{"formula": "hydroxylated monoclinic ZrO2(-111), with 2.3 terminal OH, 2.3 bridging OH and 2.3 H2O per nm²", "case": "etch step *Zr + *OH + HF(g) + NH3(g) → *Zr-F + H2O(g) + NH3(g) (HF turning OH into H2O, with NH3 as the proton's relay), 1.33 nm² cell", "xc": "HSE06-D3(BJ)//r²SCAN+rVV10", "remark": "not checked against measurements", "co-adsorption energy of both molecules before reaction (negative if bound) [eV]": -2.10, "reaction energy (from the separated reactants to the separated products) [eV]": -0.23, "reaction energy (from the separated reactants to the separated products, at the best site found) [eV]": -0.47}
{"formula": "Ru(0001) with a quarter monolayer of atomic oxygen adsorbed at hcp hollows in a (2×2) arrangement", "case": "surface Ru atom (bonded to 9 Ru, and to Cl and W of the adsorbate; 1.1 Å below the adsorbate-free surface's top heavy atom) beside reacted WCl6 (split into Cl4W (on O and Ru) and 2 × Cl (on Ru)), coverage 0.99 per nm²", "xc": "RPBE ΔSCF on r²SCAN+rVV10 geometries", "remark": "its lab check passed, but had no case like this; other products may be lower", "core-level Ru 3d5/2 binding energy (from the Fermi level, calibrated to one measured line) [eV]": 279.75, "core-level Ru 3d5/2 binding-energy shift (relative to the substrate's own line) [eV]": -0.24}
{"formula": "zirconium(III) nitride", "sg": "Fm-3m", "case": "under a constant hydrostatic pressure of 4 GPa, in tension along [111], other stresses relaxed, stress and strain counted from the hydrostatic state", "xc": "r2SCAN", "volume change (at 1% tensile strain) [%]": 0.4, "volume change (at 2.5% tensile strain) [%]": 1.0, "volume change (at 5% tensile strain) [%]": 2.1, "volume change (at 7.5% tensile strain) [%]": 3.2, "volume change (at 10% tensile strain) [%]": 4.6, "volume change (at 12.5% tensile strain) [%]": 5.9}
{"formula": "H-Ge(111) surface with each top Ge atom singly terminated", "case": "etch step (*Ge)Ge(OH)3 + HF(g) → *GeH + GeF(OH)3(g) (HF breaking the last Ge-Ge back bond), 1.25 nm² cell", "xc": "RPBE//r²SCAN+rVV10", "remark": "r2SCAN+rVV10 missed its lab check on barriers", "activation barrier (from the adsorbed state) [eV]": 2.00, "transition-state energy (relative to the separated reactants) [eV]": 1.67, "reverse barrier (from the adsorbed products) [eV]": 1.65}
{"formula": "In-Ga-Zn oxide (amorphous, 5:1:6 metal atomic ratio)", "case": "O atom (bonded to 3 In and 1 Zn; 3.21 Å from the defect) at interstitial H (charge -1; as a hydroxyl; nearest metals Zn at 2.3 Å, In at 2.5 Å, Ga at 2.8 Å, In at 3.0 Å and Zn at 3.2 Å)", "xc": "r2SCAN", "remark": "such values missed their lab check; a learned potential made the glass; it may ionize in a larger cell; metals trap two of the electrons, and in HSE06 such forms are almost never as stable as charge +1; includes a lasting rearrangement of the glass", "quadrupole coupling C_Q of ¹⁷O [MHz]": 2.42, "field-gradient asymmetry η": 0.40}
{"formula": "bare Ir(111) surface", "case": "band of the Ir-C stretch of CH2 bonded to C and Ir (mixed with the skeletal bend at CH bonded to two C, Ir and Pt; skeletal bend at C bonded to three C and Pt; one mode per cell) at the reacting site after the step Pt(MeCp)Me3 → C9H15Pt* + H* (Pt(MeCp)Me3 dissociates at a C-H bond of the ring's methyl), 1.0 nm² cell", "xc": "r²SCAN+rVV10", "remark": "not checked against measurements; the product may have lower forms", "infrared intensity (per cell, field normal to the surface) [km/mol]": 8.7}
{"formula": "rock-salt magnesium monoxide", "case": "N_O-Vac_O associate, charge 0, spin 1/2, about C2v symmetry, nucleus: Mg with 5 O at 2.02 to 2.09 Å, with the most spin, mean of 2 alike", "xc": "r²SCAN on HSE06 geometries", "quadrupole coupling eQVzz/h of ²⁵Mg [MHz]": 5.24, "net spin on the atom (in its Voronoi cell) [electrons]": 0.137}
{"formula": "o-hafnium(IV) oxide", "sg": "Pca2₁", "case": "Y_Hf-Hᵢ associate, charge +1, C1 symmetry, local vibrational mode: the highest of 2, mainly a stretch of O-H", "xc": "r2SCAN", "anharmonic fundamental wavenumber (along this mode alone) [cm-1]": 3426, "anharmonic first-overtone wavenumber [cm-1]": 6664, "anharmonic fundamental wavenumber (with D in place of H) [cm-1]": 2527, "anharmonic H/D wavenumber ratio": 1.356, "anharmonic change of the wavenumber (from the harmonic one) [%]": -5.0}
{"formula": "an O vacancy with added F near the interface of amorphous La2O3 on amorphous HfO2", "case": "0.5 Å into the amorphous HfO2 from interface 1", "xc": "HSE06", "remark": "one site in one model; a lower structure may be missing; not checked against measurements", "passivation reaction energy (negative if exothermic) exchanging atoms with F2 molecules (Fermi level at mid-gap of amorphous La2O3) [eV]": -4.77, "passivation reaction energy (negative if exothermic) from HF, releasing 1/2 H2 (Fermi level at mid-gap of amorphous La2O3) [eV]": -1.86}
{"formula": "interstitial O in a non-crystalline In-Ga-Zn mixed oxide (In:Ga:Zn = 1:3:2 by moles of metal)", "case": "mean over sites", "xc": "DD-PBE0 + transition-state theory with r²SCAN prefactors", "remark": "a learned potential made the glass; not checked against measurements; it may sooner change its charge at most sites; a lower hop is often missed", "log10 of the lowest-barrier hop's rate per second (charge 0, the O-O bond passes to another pair of O, at 100 °C)": -7.8, "log10 of the lowest-barrier hop's rate per second (charge 0, the O-O bond passes to another pair of O, at 250 °C)": -1.8, "log10 of the lowest-barrier hop's rate per second (charge 0, the O-O bond passes to another pair of O, at 400 °C)": 1.5}
{"formula": "amorphous In-Zn oxide (In:Zn = 5:1)", "case": "O atom (bonded to 3 In and 1 Zn; 3.23 Å from the defect) at interstitial H (charge -1; as a hydroxyl; nearest metals Zn at 2.3 Å, Zn at 2.6 Å, In at 2.7 Å, In at 2.7 Å and In at 3.0 Å)", "xc": "r2SCAN", "remark": "not checked against measurements; a learned potential made the glass; it may ionize in a larger cell; metals trap two of the electrons, and in HSE06 such forms are almost never as stable as charge +1; includes a lasting rearrangement of the glass; without the cell's charged background, about 0.2 eV higher per unit of positive charge; with the core hole its sign may differ", "initial-state O 1s binding-energy shift (relative to its element's mean in the defect-free film) [eV]": -0.13, "initial-state O 1s binding-energy shift (relative to the same atom without the defect) [eV]": 0.07}
{"formula": "In-Ga-Zn oxide (amorphous, 2:1:1 metal atomic ratio)", "case": "metal atom (of those within 4 Å) whose 1s level changes most at interstitial H (charge +1)", "xc": "HSE06 ΔSCF on r²SCAN geometries", "remark": "not checked against measurements; a learned potential made the glass; without the cell's charged background, about 0.2 eV higher per unit of positive charge; some sites include a lasting rearrangement of the glass", "core-level Ga 2p binding-energy shift (relative to its element's mean in the defect-free film, mean over 7 sites where that is Ga) [eV]": 0.29, "core-level Ga 2p binding-energy shift (relative to its element's mean in the defect-free film, lowest of 7 sites where that is Ga) [eV]": -0.04, "core-level Ga 2p binding-energy shift (relative to its element's mean in the defect-free film, highest of 7 sites where that is Ga) [eV]": 0.82, "core-level In 3d binding-energy shift (relative to its element's mean in the defect-free film, mean over 19 sites where that is In) [eV]": 0.21, "core-level In 3d binding-energy shift (relative to its element's mean in the defect-free film, lowest of 19 sites where that is In) [eV]": -0.20, "core-level In 3d binding-energy shift (relative to its element's mean in the defect-free film, highest of 19 sites where that is In) [eV]": 0.69}